Computed values

Mn$_3$Fe$_6$CoNi$_5$ intermetallic (No. 8) by r2SCAN (remark: doubtful) → energy of mixing from MnFe2Co2 and MnFe2Ni2 in the R-3m structure 3.075 meV/atom